First-principles data

Q: What does LDA give for the (100) surface of AgBiSTe in P4/nmm (9.4 Å film) (remark: doubtful: it includes the strain energy of another functional's geometry)?
A: The surface formation energy is 0.3 J/m2.

Q: What does LDA give for the (010) surface plane of monoclinic Ir₇Rh₃ in C2/m, no. 12 (film 3.8 angstroms in thickness) (remark: doubtful: it includes the strain energy of another functional's geometry)?
A: The surface formation energy is 3.8 J/m2.

Task: estimate the r2SCAN result for the (111) surface plane of cubic Na₂PdH₆ in Fm-3m, no. 225 (film 8.3 angstroms in thickness).
Answer: surface formation energy 0.2 J/m2

Q: What does HSE06 give for the (100) surface plane of orthorhombic ZrCoSi in Pnma, no. 62 (film 9.6 angstroms in thickness) (remark: doubtful: it includes the strain energy of another functional's geometry)?
A: The surface formation energy is 2.4 J/m2.

Task: estimate the r2SCAN result for the (100) surface plane of tetragonal Sr₂CuO₂ClI in I4mm, no. 107 (film 4.0 angstroms in thickness).
Answer: surface formation energy 0.7 J/m2

Q: What does PET-MAD-S 1.6 (machine-learned potential) give for the (100) surface plane of tetragonal Ti₅Zn₂Al in I4/mmm, no. 139 (film 5.9 angstroms in thickness)?
A: The surface formation energy is 2.0 J/m2.

Q: What does r2SCAN give for the (100) surface plane of orthorhombic NbRhNi in Amm2, no. 38 (film 9.6 angstroms in thickness)?
A: The surface formation energy is 2.5 J/m2.

Task: estimate the PET-OMat-S (machine-learned potential) result for the (111) surface plane of cubic Cs₂NpBr₆ in Fm-3m, no. 225 (film 12.7 angstroms in thickness).
Answer: surface formation energy 0.0 J/m2

Q: What does HISS give for the (100) surface of Sr4Sb2N in I4/mmm (10.0 Å film) (remark: doubtful: it includes the strain energy of another functional's geometry)?
A: The surface formation energy is 0.6 J/m2.

Q: What does PET-OMAD-S (machine-learned potential) give for the (001) surface of MgInBr3 in Pnma (15.1 Å film)?
A: The surface formation energy is 0.1 J/m2.

Q: What does PBEsol give for the (11-20) surface plane of rhombohedral AuSn₂Sb in R-3m, no. 166 (film 4.2 angstroms in thickness)?
A: The surface formation energy is 0.5 J/m2.

Q: What does HSE06 give for the (11-20) surface plane of hexagonal TiAgIn in P6₃/mmc, no. 194 (film 4.6 angstroms in thickness) (remark: doubtful: it includes the strain energy of another functional's geometry)?
A: The surface formation energy is 1.0 J/m2.

Task: estimate the GAM result for the (11-20) surface plane of hexagonal BaZnSn in P6₃/mmc, no. 194 (film 9.3 angstroms in thickness) (remark: doubtful: it includes the strain energy of another functional's geometry).
Answer: surface formation energy 0.5 J/m2

Q: What does HSE06 give for the (11-20) surface of Au3AgZn4 in R-3m (11.0 Å film) (remark: doubtful: it includes the strain energy of another functional's geometry)?
A: The surface formation energy is 0.9 J/m2.

Q: What does HSE06 give for the (010) surface plane of orthorhombic Zr₂Ru₃PdSi₃ in Amm2, no. 38 (film 21.7 angstroms in thickness) (remark: doubtful: it includes the strain energy of another functional's geometry)?
A: The surface formation energy is 2.5 J/m2.

Q: What does HSE06 give for the (111) surface of Ni2As in Fm-3m (12.5 Å film) (remark: doubtful: it includes the strain energy of another functional's geometry)?
A: The surface formation energy is 0.9 J/m2.

Q: What does vdW-DF-cx give for the (010) surface plane of monoclinic YHf₅N₆ in C2/m, no. 12 (film 4.8 angstroms in thickness) (remark: doubtful: it includes the strain energy of another functional's geometry)?
A: The surface formation energy is 3.7 J/m2.

Task: estimate the SevenNet-0 (machine-learned potential) result for the (11-20) surface plane of hexagonal Sc₃O in P6₃22, no. 182 (film 5.6 angstroms in thickness).
Answer: surface formation energy 0.9 J/m2

Q: What does HSE06 give for the (10-10) surface plane of hexagonal strontium nickelate in P6₃mc, no. 186 (film 13.9 angstroms in thickness)?
A: The surface formation energy is 0.6 J/m2.

Q: What does r2SCAN give for the (100) surface plane of orthorhombic PbCdSnTe₃ in Imm2, no. 44 (film 8.8 angstroms in thickness)?
A: The surface formation energy is 0.3 J/m2.

Q: What does HSE12+SOC give for the (100) surface of BaAuSn3 in I4mm (10.0 Å film) (remark: doubtful: it includes the strain energy of another functional's geometry)?
A: The surface formation energy is 0.5 J/m2.

Task: estimate the PBEsol result for the (110) surface plane of tetragonal Y₅NiAu₄ in P4/mmm, no. 123 (film 5.0 angstroms in thickness).
Answer: surface formation energy 1.1 J/m2

Q: What does PBEsol give for the (100) surface of Y3Ni2Si2 in Immm (4.0 Å film)?
A: The surface formation energy is 1.6 J/m2.

Task: estimate the HSE06 result for the (110) surface plane of tetragonal Sr₅MgIn₄ in P4/mmm, no. 123 (film 8.6 angstroms in thickness) (remark: doubtful: it includes the strain energy of another functional's geometry).
Answer: surface formation energy 0.6 J/m2